First-principles data

Pca2_1 ZrO₂ (010) slab in vacuum (5 cation layers), polar axis ∥ c, adsorbate-free by r²SCAN+rVV10 (remark: not checked against measurements; it may have no barrier to the lower form; only metastable) → mean bond distance from O to its 2 nearest-neighbor cations at the surface where the vacuum level is lower 2.04 Å, average net charge from Bader partitioning for oxygen bonded to 2 cations at the surface with the lower vacuum energy level -1.27 e, mean bond distance from O to its 3 nearest-neighbor cations at the surface where the vacuum level is lower 2.12 Å, average net charge from Bader partitioning for oxygen bonded to 3 cations at the surface with the lower vacuum energy level -1.34 e
Pca2_1 HfO₂ (011) slab in vacuum (5 cation layers), polar axis ∥ c, adsorbate-free by r²SCAN+rVV10 (remark: not checked against measurements) → mean d(M–O_2c) at the P⁻ surface 2.00 Å, average Bader charge of 2-fold cation-coordinated oxygen at the negatively polarized surface -1.24 e, mean d(M–O_3c) at the P⁻ surface 2.11 Å, average Bader charge of 3-fold cation-coordinated oxygen at the negatively polarized surface -1.31 e